{"formula": "a 3-atom Pd cluster on bare rutile TiO2(110)", "case": "unreacted with the surface", "xc": "rev-vdW-DF2", "remark": "the same calculation in r2SCAN+rVV10 missed its lab check; depends on the slab's thickness", "E(heaped or upright) − E(flat-lying) [eV]": 0.31}
{"formula": "a 6-atom Re cluster on bare RuAl(110)", "case": "unreacted with the surface", "xc": "RPBE", "remark": "the same calculation in r2SCAN+rVV10 missed its lab check", "E(heaped or upright) − E(flat-lying) [eV]": 0.29}